Formula; Case; Functional; Remark; Segregation energy from the film's middle (negative if favorable) [eV per Ca]
slab model of the tetragonal HfO2 (101) surface (P42/nmc, free-standing, 6 cation layers); indexed on a 3.6 × 3.6 × 5.2 Å cell, bare, doped with 1 Ca for Hf and 1 O vacancy per 45 Å² cell, dopants in the outermost cation layer; LDA on r2SCAN+rVV10 geometries; "the same calculation in r2SCAN+rVV10 missed its lab check; includes the doped film's leaving its phase; the doped film is only metastable with the dopants in the middle"; -2.132